Relaxed structures from a DFT study of these cases:
- an O dangling bond (backed by one Si) with added OH near the interface of SiO2 on the polar faces of 4H-SiC
- an O dangling bond (backed by one Si) near the interface of SiO2 on the polar faces of 4H-SiC

They can include metastable forms and reference structures, such as a clean host or a free molecule. Learned potentials proposed many of the starting structures, and made any amorphous part.

A periodic cell (C91H8O64Si120), relaxed in r2SCAN:
283
Lattice="11.0972 0 0 -0.4268 11.089 0 -0.8096 0.6209 25.9901" pbc="T T T"
C 4.056 4.618 0.501
C 4.925 1.618 0.64
C 3.166 7.606 0.621
C 7.956 1.022 0.728
C 0.967 5.283 0.721
C 6.154 6.845 0.693
C 8.272 9.008 0.695
C 2.313 10.541 0.75
C 10.846 0.092 0.756
C 1.881 2.363 0.751
C 10.009 3.033 0.778
C 7.028 3.871 0.769
C 9.178 6.047 0.808
C 0.178 8.27 0.795
C 5.298 9.797 0.776
Si 3.62 2.881 1.228
Si 2.749 5.835 1.164
Si 6.591 2.156 1.339
Si 5.734 5.112 1.287
Si 7.849 7.302 1.345
Si 4.873 8.066 1.326
Si 1.891 8.799 1.335
Si 7.028 10.302 1.262
Si 1.455 0.642 1.371
Si 0.601 3.56 1.375
Si 8.733 4.298 1.382
Si -0.23 6.566 1.427
Si 9.979 9.48 1.37
Si 4.028 11.024 1.353
Si 9.628 1.345 1.486
C 2.746 5.824 3.119
C 6.59 2.131 3.227
C 3.615 2.879 3.156
C 5.724 5.092 3.188
C 7.871 7.299 3.228
C 4.873 8.052 3.21
C 1.9 8.785 3.224
C 7.029 10.292 3.184
C 4.03 11.017 3.233
C 1.464 0.649 3.252
C 9.597 1.368 3.322
C 0.614 3.589 3.254
C 8.731 4.336 3.255
C -0.226 6.552 3.281
C 9.995 9.501 3.252
Si 3.18 1.159 3.849
Si 5.305 3.367 3.835
Si 2.336 4.106 3.815
Si 7.434 5.574 3.848
Si 4.444 6.321 3.817
Si 1.492 7.052 3.844
Si 6.587 8.551 3.83
Si 6.166 0.409 3.853
Si 0.206 1.875 3.913
Si 8.294 2.612 3.882
Si 10.441 4.824 3.885
Si 9.577 7.784 3.881
Si 3.602 9.287 3.857
Si 0.614 10.006 3.873
Si 8.722 10.731 3.891
C 6.165 0.397 5.747
C 5.309 3.36 5.737
C 2.339 4.105 5.728
C 7.438 5.575 5.74
C 4.449 6.323 5.722
C 1.489 7.053 5.741
C 6.586 8.545 5.73
C 3.179 1.153 5.753
C 0.196 1.877 5.788
C 8.293 2.611 5.764
C 10.439 4.829 5.764
C 9.58 7.787 5.764
C 3.603 9.284 5.753
C 0.617 10.009 5.768
C 8.72 10.734 5.772
Si 1.477 0.648 6.399
Si 9.575 1.375 6.382
Si 6.581 2.117 6.373
Si 3.609 2.872 6.381
Si 0.635 3.608 6.377
Si 8.723 4.34 6.368
Si 5.725 5.09 6.356
Si 2.758 5.824 6.377
Si -0.22 6.558 6.367
Si 7.86 7.307 6.358
Si 4.88 8.047 6.366
Si 1.903 8.778 6.384
Si 10.006 9.511 6.394
Si 7.011 10.258 6.39
Si 4.032 11.006 6.385
C 8.727 4.337 8.246
C 5.722 5.092 8.24
C -0.216 6.562 8.244
C 7.858 7.313 8.235
C 1.475 0.651 8.289
C 9.573 1.372 8.255
C 6.577 2.108 8.257
C 3.61 2.866 8.282
C 0.64 3.608 8.256
C 2.755 5.822 8.276
C 4.881 8.045 8.262
C 1.903 8.778 8.275
C 10.007 9.516 8.279
C 7.01 10.261 8.283
C 4.031 11.002 8.283
Si 6.988 3.839 8.837
Si 9.158 6.094 8.825
Si 7.87 0.899 8.914
Si 4.878 1.633 8.938
Si 1.906 2.382 8.924
Si 10.035 3.087 8.85
Si 4.029 4.589 8.917
Si 1.049 5.327 8.909
Si 6.159 6.812 8.886
Si 3.183 7.547 8.915
Si 0.194 8.282 8.9
Si 8.293 9.027 8.902
Si 5.304 9.765 8.919
Si 2.328 10.503 8.915
Si -0.668 11.247 8.908
C 10.047 3.075 10.713
C 6.98 3.829 10.689
C 9.158 6.099 10.674
C 7.873 0.903 10.826
C 1.904 2.389 10.831
C 4.033 4.59 10.825
C 1.048 5.322 10.818
C 6.16 6.81 10.783
C 3.185 7.548 10.822
C 0.189 8.276 10.792
C 8.292 9.026 10.798
C 5.304 9.764 10.825
C 2.324 10.504 10.804
C -0.672 11.254 10.8
C 4.876 1.631 10.869
Si 8.728 4.334 11.107
Si 1.47 0.654 11.414
Si 5.766 5.073 11.393
Si -0.261 6.54 11.398
Si 7.876 7.278 11.386
Si 1.891 8.781 11.426
Si 10.011 9.523 11.4
Si 7.014 10.26 11.441
Si 9.583 1.405 11.456
Si 6.601 2.145 11.455
Si 3.597 2.882 11.506
Si 0.6 3.602 11.46
Si 2.758 5.824 11.458
Si 4.893 8.04 11.462
Si 4.018 10.979 11.484
C 8.734 4.317 12.831
C 1.475 0.655 13.267
C 5.809 5.061 13.275
C -0.288 6.511 13.299
C 7.894 7.249 13.28
C 1.871 8.778 13.303
C 10.013 9.536 13.274
C 7.013 10.257 13.333
C 9.58 1.429 13.438
C 6.616 2.158 13.389
C 0.56 3.606 13.412
C 2.776 5.838 13.365
C 4.908 8.033 13.403
C 4.017 10.961 13.41
C 3.579 2.902 13.472
Si 7.631 5.416 13.805
Si 9.591 7.787 13.841
Si 8.353 2.859 13.892
Si 10.191 4.77 13.859
Si 4.546 6.278 13.928
Si 1.415 7.053 13.904
Si 0.615 10.031 13.905
Si 8.723 10.753 13.922
Si 6.165 0.412 13.973
Si 3.157 1.127 13.975
Si 0.227 1.853 14.004
Si 5.344 3.395 13.974
Si 6.648 8.499 13.953
Si 3.551 9.197 14.039
Si 2.24 4.175 14.052
C 8.715 4.39 15.156
H 1.251 7.125 15.351
O 9.523 7.897 15.476
O 6.071 0.432 15.593
O 2.958 1.004 15.606
O 0.435 1.643 15.642
O 5.519 3.614 15.607
O 4.782 6.148 15.559
O 6.959 8.52 15.592
O 0.658 10.205 15.554
O 8.712 10.466 15.566
O 1.989 4.467 15.669
O 3.327 8.924 15.658
Si 8.456 8.936 16.121
Si 1.518 0.551 16.242
H 8.701 4.428 16.242
Si 5.182 4.904 16.531
H 9.282 11.324 17.004
Si 2.394 5.117 17.107
O 2.442 6.734 17.104
Si 3.078 8.231 17.12
Si 6.226 0.743 17.157
O 7.488 1.747 17.326
O 3.876 4.548 17.416
O 6.263 5.291 17.666
O 8.734 8.924 17.683
O 4.907 1.48 17.756
O 4.542 8.165 17.794
O 1.258 11.504 17.842
O 6.067 10.398 17.873
O 9.502 11.46 17.947
O 10.077 1.828 18.002
O 2.1 9.094 18.079
O 1.502 4.576 18.343
Si 8.549 2.22 18.445
O 8.657 3.831 18.541
Si 5.568 9.059 18.647
O 8.957 6.504 18.738
Si 1.497 10.322 18.95
Si 8.379 8.002 18.956
O 6.769 8.063 19.059
Si 4.567 2.225 19.162
O 3.005 2.608 19.311
Si 5.867 5.059 19.264
O 5.503 3.495 19.431
Si 8.678 5.116 19.529
Si 1.885 3.708 19.671
H 4.797 5.939 19.722
O 0.104 9.988 19.683
O 8.093 1.51 19.823
O 4.851 9.547 19.995
O 0.53 3.01 20.225
O 7.198 5.284 20.165
O 2.521 10.679 20.176
O 4.991 1.163 20.297
O 9.027 8.636 20.275
O 9.785 4.877 20.67
Si 4.069 10.769 20.681
Si -1.004 9.716 20.822
O 2.433 4.669 20.889
Si 8.66 1.189 21.3
Si -0.517 3.617 21.316
O 9.265 11.027 21.291
O 9.518 2.494 21.749
O 1.042 6.719 21.754
O -0.268 9.038 22.098
O 7.36 0.931 22.248
Si 1.649 5.272 22.181
O 4.526 10.67 22.233
O 0.408 4.242 22.514
Si 0.175 7.646 22.762
Si 5.623 11.521 23.086
O 9.954 6.789 23.2
O 2.531 5.538 23.512
O 5.22 1.57 23.844
O 8.831 4.444 24.094
O 1.124 7.917 24.054
O 4.072 3.688 24.21
O 9.77 2.017 24.316
O 5.083 5.969 24.311
O 3.929 8.158 24.263
O 6.672 8.232 24.271
O 2.391 10.1 24.33
O 8.701 10.362 24.325
O 6.15 10.639 24.32
O -0.005 11.213 24.328
O 2.613 1.564 24.359
Si 9.586 5.863 24.467
Si 3.672 5.17 24.605
Si 4.06 2.196 24.748
Si 5.318 7.495 24.815
Si 2.436 8.544 24.763
Si 7.311 9.654 24.834
Si 1.495 11.299 24.898
Si 9.629 11.608 24.882
Si 8.798 3.106 25.04
O 7.447 2.122 25.319
O -0.097 5.651 25.28
O 8.541 6.746 25.349
H 0.99 2.996 25.646
H 6.251 4.48 25.665
H -0.651 8.844 25.69
H 4.455 10.428 25.674

A periodic cell (C91H8O64Si120), relaxed in HSE06:
283
Lattice="11.0972 0 0 -0.4268 11.089 0 -0.8096 0.6209 25.9901" pbc="T T T"
C 4.058 4.636 0.515
C 3.167 7.625 0.639
C 7.964 1.047 0.743
C 4.932 1.636 0.66
C 0.969 5.301 0.734
C 6.154 6.864 0.714
C 8.273 9.031 0.715
C 10.85 0.113 0.781
C 1.886 2.381 0.774
C 10.014 3.052 0.805
C 7.032 3.891 0.79
C 9.183 6.067 0.817
C 0.182 8.29 0.817
C 5.304 9.818 0.794
C 2.317 10.561 0.773
Si 3.626 2.899 1.246
Si 2.751 5.852 1.182
Si 5.735 5.13 1.304
Si 4.875 8.087 1.343
Si 7.033 10.327 1.282
Si 1.459 0.662 1.394
Si 6.596 2.176 1.361
Si 0.607 3.579 1.398
Si 8.736 4.319 1.403
Si -0.227 6.584 1.447
Si 7.853 7.321 1.359
Si 1.894 8.819 1.355
Si 9.981 9.499 1.39
Si 4.034 11.044 1.373
Si 9.633 1.365 1.511
C 2.75 5.842 3.132
C 6.594 2.15 3.245
C 3.62 2.898 3.17
C 5.727 5.111 3.202
C 7.875 7.318 3.24
C 4.877 8.072 3.224
C 1.905 8.804 3.24
C 7.034 10.312 3.199
C 4.035 11.036 3.249
C 1.469 0.667 3.27
C 9.602 1.387 3.343
C 0.62 3.608 3.273
C 8.735 4.356 3.272
C -0.222 6.57 3.298
C 9.999 9.52 3.268
Si 5.309 3.386 3.848
Si 2.342 4.125 3.828
Si 4.448 6.34 3.828
Si 6.591 8.571 3.84
Si 6.171 0.428 3.867
Si 3.185 1.178 3.863
Si 0.211 1.894 3.928
Si 8.298 2.632 3.896
Si 10.445 4.842 3.898
Si 7.437 5.593 3.859
Si 1.497 7.071 3.857
Si 9.581 7.803 3.894
Si 3.607 9.306 3.871
Si 0.618 10.025 3.887
Si 8.725 10.749 3.905
C 5.313 3.378 5.746
C 2.345 4.123 5.736
C 7.442 5.594 5.748
C 4.454 6.341 5.729
C 1.495 7.071 5.749
C 6.59 8.564 5.737
C 6.17 0.415 5.757
C 3.185 1.171 5.763
C 0.202 1.895 5.799
C 8.297 2.629 5.774
C 10.444 4.847 5.774
C 9.585 7.805 5.773
C 3.608 9.302 5.762
C 0.622 10.027 5.778
C 8.724 10.752 5.783
Si 1.483 0.666 6.406
Si 9.579 1.393 6.387
Si 6.586 2.135 6.379
Si 3.614 2.891 6.388
Si 0.642 3.626 6.382
Si 8.728 4.359 6.374
Si 5.729 5.109 6.361
Si 2.764 5.842 6.383
Si -0.215 6.576 6.371
Si 7.864 7.326 6.362
Si 4.885 8.065 6.371
Si 1.908 8.796 6.39
Si 10.011 9.529 6.4
Si 7.015 10.275 6.397
Si 4.038 11.024 6.392
C 8.732 4.355 8.249
C 5.727 5.11 8.241
C -0.21 6.58 8.245
C 7.863 7.331 8.236
C 1.481 0.668 8.293
C 9.578 1.388 8.257
C 6.582 2.124 8.259
C 3.615 2.884 8.285
C 0.647 3.626 8.257
C 2.761 5.84 8.278
C 4.887 8.063 8.264
C 1.909 8.795 8.278
C 10.013 9.533 8.282
C 7.015 10.278 8.286
C 4.036 11.02 8.286
Si 10.042 3.103 8.847
Si 6.992 3.856 8.833
Si 9.164 6.113 8.821
Si 7.875 0.916 8.915
Si 4.884 1.65 8.94
Si 1.912 2.399 8.925
Si 4.035 4.606 8.916
Si 1.055 5.344 8.908
Si 6.164 6.829 8.885
Si 3.189 7.564 8.914
Si 0.2 8.299 8.9
Si 8.298 9.045 8.901
Si 5.309 9.783 8.92
Si 2.334 10.521 8.915
Si -0.662 11.264 8.907
C 10.055 3.089 10.706
C 6.984 3.845 10.681
C 9.164 6.117 10.666
C 7.879 0.92 10.823
C 1.911 2.407 10.827
C 4.039 4.606 10.82
C 1.054 5.338 10.813
C 6.165 6.827 10.778
C 3.192 7.565 10.817
C 0.196 8.292 10.788
C 8.297 9.043 10.793
C 5.31 9.781 10.822
C 2.331 10.521 10.8
C -0.666 11.271 10.796
C 4.881 1.648 10.867
Si 8.734 4.35 11.086
Si 1.476 0.671 11.404
Si 6.607 2.163 11.449
Si 5.772 5.09 11.384
Si 2.765 5.84 11.449
Si -0.255 6.556 11.389
Si 7.883 7.294 11.376
Si 1.898 8.797 11.418
Si 10.017 9.54 11.391
Si 7.02 10.277 11.434
Si 9.589 1.422 11.452
Si 3.602 2.899 11.501
Si 0.606 3.618 11.454
Si 4.899 8.057 11.456
Si 4.024 10.996 11.48
C 8.741 4.332 12.808
C 1.481 0.672 13.255
C 5.819 5.078 13.262
C -0.282 6.524 13.285
C 7.901 7.262 13.266
C 1.878 8.794 13.293
C 10.019 9.551 13.261
C 7.019 10.274 13.324
C 9.585 1.445 13.428
C 6.623 2.176 13.379
C 0.565 3.622 13.4
C 2.784 5.855 13.352
C 4.915 8.05 13.393
C 4.024 10.977 13.403
C 3.584 2.919 13.462
Si 10.196 4.785 13.837
Si 7.64 5.43 13.783
Si 9.597 7.802 13.823
Si 8.361 2.877 13.871
Si 4.553 6.293 13.913
Si 1.422 7.067 13.888
Si 6.657 8.514 13.936
Si 0.621 10.048 13.889
Si 8.73 10.766 13.91
Si 6.171 0.431 13.965
Si 3.161 1.143 13.963
Si 0.233 1.868 13.991
Si 5.351 3.414 13.959
Si 2.244 4.193 14.039
Si 3.556 9.212 14.031
C 8.722 4.405 15.124
H 1.258 7.136 15.336
O 4.791 6.163 15.541
O 9.532 7.908 15.456
O 0.665 10.222 15.533
O 6.081 0.463 15.584
O 2.96 1.018 15.589
O 0.445 1.656 15.626
O 5.524 3.636 15.589
O 6.972 8.531 15.57
O 3.331 8.936 15.649
O 8.722 10.473 15.551
O 1.989 4.49 15.652
Si 8.465 8.943 16.099
Si 1.524 0.562 16.223
H 8.711 4.444 16.209
Si 5.183 4.92 16.514
H 9.282 11.345 16.984
Si 2.397 5.138 17.088
O 2.445 6.753 17.081
Si 3.074 8.249 17.111
Si 6.216 0.761 17.15
O 7.474 1.759 17.343
O 3.876 4.568 17.393
O 4.898 1.496 17.748
O 6.256 5.302 17.655
O 8.734 8.916 17.661
O 4.527 8.194 17.803
O 1.264 11.505 17.822
O 6.049 10.414 17.86
O 9.513 11.5 17.917
O 10.059 1.84 17.973
O 2.083 9.098 18.066
O 1.511 4.607 18.33
Si 8.545 2.237 18.445
O 8.649 3.846 18.539
Si 5.565 9.082 18.646
O 8.949 6.512 18.749
Si 8.378 8.014 18.944
Si 1.497 10.331 18.938
O 6.77 8.089 19.049
Si 4.554 2.243 19.15
Si 5.853 5.072 19.249
O 2.995 2.632 19.297
O 5.487 3.511 19.419
Si 8.662 5.124 19.533
Si 1.884 3.738 19.658
H 4.785 5.955 19.705
O 0.111 10.016 19.69
O 8.119 1.528 19.83
O 4.871 9.574 20.001
O 0.526 3.047 20.203
O 7.18 5.293 20.155
O 2.532 10.681 20.156
O 4.974 1.186 20.287
O 9.035 8.653 20.253
O 9.756 4.872 20.682
Si 4.072 10.79 20.675
Si -1 9.722 20.819
O 2.435 4.689 20.88
Si 8.673 1.196 21.306
Si -0.514 3.628 21.311
O 9.259 11.021 21.298
O 9.55 2.485 21.758
O 1.051 6.725 21.769
O -0.27 9.03 22.09
O 7.364 0.953 22.245
Si 1.658 5.277 22.181
O 4.529 10.705 22.226
O 0.418 4.249 22.5
Si 0.184 7.653 22.773
Si 5.629 11.543 23.085
O 9.97 6.796 23.228
O 2.54 5.527 23.514
O 5.228 1.584 23.857
O 8.836 4.462 24.13
O 1.136 7.936 24.057
O 4.096 3.705 24.238
O 9.763 2.034 24.345
O 5.079 5.994 24.331
O 3.93 8.182 24.288
O 6.673 8.252 24.303
O 6.16 10.656 24.313
O 2.625 1.583 24.384
O 2.386 10.12 24.354
O 8.707 10.383 24.359
O -0.001 11.247 24.356
Si 9.592 5.879 24.495
Si 3.677 5.183 24.619
Si 4.074 2.211 24.767
Si 5.316 7.517 24.838
Si 2.437 8.566 24.781
Si 7.312 9.678 24.853
Si 1.499 11.323 24.922
Si 9.633 11.63 24.911
Si 8.801 3.123 25.073
O -0.097 5.672 25.313
O 7.452 2.143 25.359
O 8.551 6.762 25.376
H 0.995 3.01 25.67
H 6.254 4.5 25.686
H -0.647 8.866 25.713
H 4.464 10.45 25.692

A periodic cell (C91H8O64Si120, charge +1, net moment 1 μB), relaxed in HSE06:
283
Lattice="11.0972 0 0 -0.4268 11.089 0 -0.8096 0.6209 25.9901" pbc="T T T"
C 4.057 4.637 0.512
C 3.167 7.626 0.635
C 7.964 1.049 0.737
C 4.931 1.638 0.657
C 0.966 5.3 0.726
C 6.155 6.865 0.71
C 8.274 9.032 0.711
C 10.851 0.114 0.778
C 1.885 2.383 0.77
C 10.013 3.052 0.801
C 7.03 3.891 0.786
C 9.185 6.066 0.809
C 0.183 8.291 0.813
C 5.304 9.819 0.79
C 2.317 10.563 0.769
Si 3.625 2.902 1.24
Si 2.751 5.857 1.177
Si 5.733 5.132 1.298
Si 4.873 8.089 1.337
Si 1.895 8.822 1.35
Si 7.032 10.329 1.276
Si 1.458 0.663 1.388
Si 6.592 2.177 1.356
Si 0.603 3.58 1.394
Si 8.735 4.319 1.397
Si -0.227 6.59 1.444
Si 7.851 7.326 1.355
Si 9.979 9.503 1.385
Si 4.032 11.047 1.367
Si 9.632 1.366 1.507
C 2.749 5.842 3.129
C 6.594 2.15 3.241
C 3.62 2.898 3.168
C 5.727 5.111 3.199
C 7.877 7.318 3.237
C 4.877 8.072 3.221
C 1.905 8.806 3.237
C 7.035 10.313 3.195
C 4.035 11.036 3.246
C 1.469 0.668 3.268
C 9.602 1.387 3.341
C 0.619 3.608 3.27
C 8.735 4.357 3.268
C -0.221 6.571 3.294
C 10 9.521 3.265
Si 5.308 3.388 3.845
Si 2.341 4.127 3.824
Si 4.447 6.342 3.824
Si 6.59 8.573 3.836
Si 6.169 0.429 3.864
Si 3.184 1.18 3.86
Si 0.21 1.895 3.925
Si 8.297 2.633 3.893
Si 10.444 4.844 3.895
Si 7.435 5.595 3.856
Si 1.498 7.074 3.854
Si 9.58 7.806 3.891
Si 3.606 9.309 3.868
Si 0.618 10.027 3.884
Si 8.724 10.751 3.902
C 5.314 3.378 5.743
C 2.345 4.123 5.734
C 7.442 5.594 5.746
C 4.454 6.341 5.726
C 1.496 7.071 5.747
C 6.591 8.564 5.734
C 6.171 0.414 5.754
C 3.185 1.171 5.761
C 0.202 1.895 5.798
C 8.297 2.629 5.771
C 10.444 4.847 5.771
C 9.586 7.805 5.771
C 3.609 9.302 5.76
C 0.623 10.027 5.776
C 8.725 10.751 5.781
Si 1.485 0.665 6.405
Si 9.581 1.392 6.386
Si 6.587 2.133 6.378
Si 3.615 2.889 6.388
Si 0.642 3.625 6.381
Si 8.729 4.357 6.372
Si 5.731 5.107 6.359
Si 2.765 5.84 6.382
Si -0.213 6.575 6.37
Si 7.866 7.324 6.361
Si 4.886 8.064 6.37
Si 1.91 8.795 6.389
Si 10.014 9.528 6.4
Si 7.017 10.274 6.396
Si 4.039 11.023 6.391
C 8.732 4.355 8.247
C 5.726 5.111 8.239
C -0.209 6.581 8.243
C 7.862 7.332 8.234
C 1.481 0.669 8.292
C 9.577 1.388 8.257
C 6.581 2.124 8.258
C 3.615 2.884 8.284
C 0.647 3.627 8.257
C 2.761 5.84 8.277
C 4.887 8.063 8.262
C 1.909 8.796 8.277
C 10.013 9.534 8.281
C 7.014 10.278 8.285
C 4.036 11.02 8.285
Si 6.993 3.854 8.834
Si 9.166 6.112 8.822
Si 7.876 0.914 8.918
Si 4.885 1.648 8.944
Si 1.914 2.398 8.928
Si 10.044 3.102 8.851
Si 4.036 4.604 8.919
Si 1.057 5.343 8.911
Si 6.166 6.828 8.887
Si 3.191 7.563 8.917
Si 0.202 8.298 8.902
Si 8.299 9.043 8.903
Si 5.31 9.781 8.922
Si 2.336 10.519 8.917
Si -0.66 11.263 8.91
C 10.056 3.088 10.708
C 6.982 3.845 10.68
C 9.164 6.118 10.665
C 7.879 0.92 10.823
C 1.91 2.408 10.827
C 4.039 4.606 10.82
C 1.054 5.338 10.813
C 6.165 6.828 10.777
C 3.192 7.565 10.817
C 0.196 8.292 10.787
C 8.296 9.043 10.793
C 5.309 9.781 10.822
C 2.331 10.521 10.8
C -0.667 11.272 10.796
C 4.881 1.648 10.867
Si 8.729 4.354 11.089
Si 1.474 0.673 11.41
Si 5.77 5.092 11.389
Si -0.257 6.557 11.395
Si 7.88 7.297 11.381
Si 1.896 8.799 11.424
Si 10.014 9.541 11.397
Si 7.017 10.279 11.44
Si 9.586 1.423 11.461
Si 6.605 2.164 11.456
Si 3.601 2.901 11.509
Si 0.604 3.621 11.462
Si 2.763 5.842 11.456
Si 4.897 8.059 11.463
Si 4.022 10.997 11.487
C 8.745 4.327 12.81
C 1.482 0.671 13.256
C 5.821 5.077 13.262
C -0.281 6.523 13.287
C 7.902 7.26 13.267
C 1.878 8.793 13.294
C 10.02 9.55 13.263
C 7.019 10.273 13.325
C 9.586 1.443 13.43
C 6.624 2.175 13.38
C 0.566 3.621 13.402
C 2.785 5.854 13.354
C 4.916 8.049 13.394
C 4.024 10.976 13.405
C 3.585 2.919 13.464
Si 10.196 4.785 13.844
Si 7.64 5.429 13.789
Si 9.597 7.802 13.83
Si 8.359 2.877 13.878
Si 4.554 6.293 13.92
Si 1.421 7.068 13.896
Si 6.657 8.514 13.942
Si 0.621 10.049 13.896
Si 8.729 10.764 13.917
Si 6.17 0.43 13.973
Si 3.161 1.143 13.97
Si 0.233 1.867 13.999
Si 5.352 3.414 13.967
Si 2.243 4.194 14.048
Si 3.555 9.211 14.04
C 8.721 4.406 15.127
H 1.256 7.137 15.342
O 4.796 6.162 15.543
O 9.53 7.907 15.459
O 0.664 10.224 15.536
O 6.081 0.462 15.587
O 2.959 1.018 15.592
O 0.446 1.657 15.628
O 5.528 3.639 15.591
O 6.973 8.528 15.571
O 8.72 10.47 15.552
O 1.983 4.492 15.655
O 3.329 8.933 15.651
Si 8.464 8.942 16.109
Si 1.524 0.563 16.233
H 8.708 4.444 16.212
Si 5.183 4.921 16.522
H 9.277 11.35 16.989
Si 2.393 5.138 17.095
O 2.443 6.753 17.079
Si 3.074 8.248 17.119
Si 6.22 0.759 17.158
O 7.48 1.757 17.339
O 3.872 4.565 17.39
O 6.255 5.304 17.66
O 8.734 8.918 17.667
O 4.901 1.494 17.751
O 4.528 8.193 17.803
O 1.266 11.507 17.828
O 6.052 10.41 17.859
O 9.52 11.505 17.917
O 10.062 1.845 17.97
O 2.081 9.1 18.067
O 1.508 4.604 18.334
Si 8.547 2.241 18.445
O 8.649 3.85 18.532
Si 5.566 9.08 18.65
O 8.951 6.514 18.749
Si 1.496 10.331 18.944
Si 8.378 8.014 18.952
O 6.77 8.086 19.051
Si 4.557 2.242 19.154
O 2.998 2.631 19.297
Si 5.857 5.071 19.257
O 5.491 3.51 19.419
Si 8.666 5.125 19.531
Si 1.885 3.733 19.661
H 4.787 5.953 19.712
O 0.107 10.015 19.689
O 8.12 1.533 19.828
O 4.87 9.573 20.003
O 0.529 3.041 20.21
O 7.185 5.293 20.159
O 2.53 10.679 20.161
O 4.975 1.184 20.291
O 9.032 8.655 20.259
O 9.762 4.872 20.678
Si 4.07 10.788 20.676
Si -1.002 9.726 20.819
O 2.435 4.688 20.881
Si 8.673 1.2 21.305
Si -0.513 3.627 21.312
O 9.26 11.026 21.3
O 9.547 2.489 21.762
O 1.053 6.729 21.767
O -0.27 9.037 22.092
O 7.365 0.953 22.246
Si 1.656 5.279 22.177
O 4.528 10.703 22.229
O 0.416 4.254 22.503
Si 0.185 7.658 22.766
Si 5.63 11.542 23.08
O 9.97 6.801 23.223
O 2.537 5.531 23.514
O 5.23 1.582 23.859
O 8.832 4.465 24.13
O 1.133 7.938 24.057
O 4.098 3.707 24.236
O 9.764 2.036 24.344
O 5.082 5.993 24.331
O 3.932 8.182 24.286
O 6.678 8.249 24.303
O 6.159 10.656 24.314
O 2.623 1.587 24.383
O 2.391 10.123 24.354
O 8.709 10.381 24.358
O 0 11.245 24.354
Si 9.592 5.881 24.483
Si 3.677 5.185 24.609
Si 4.073 2.212 24.759
Si 5.317 7.518 24.83
Si 2.437 8.567 24.771
Si 7.312 9.679 24.845
Si 1.5 11.325 24.914
Si 9.633 11.629 24.903
Si 8.799 3.124 25.065
O -0.1 5.676 25.312
O 7.451 2.143 25.357
O 8.558 6.766 25.376
H 0.994 3.012 25.666
H 6.252 4.499 25.682
H -0.646 8.866 25.709
H 4.465 10.45 25.687
